Simulation summary

DFT (r2SCAN) gives CaHfAu4 in No. 123 a mean Bader basin volume (Ca) of 12.1 Å³, a mean Bader basin volume (Hf) of 13.2 Å³ and a mean Bader basin volume (Au) of 23.0 Å³.

DFT (r2SCAN) predicts that ScCmO4 in P4/mmm has a quadrupole coupling size (O) of 2.42 MHz and a highest NQR line (O) of 0.649 MHz.

hybrid DFT (HSE06) predicts that Ce4PuN5 in I4/mmm has a calculated band gap of 0.00 eV.

DFT (r2SCAN) predicts that Fr2TiTe3O12 in No. 166 has a field gradient Vzz (Te) of -18.2 ×10²¹ V/m² and a field gradient's asymmetry (Te) of 0.27.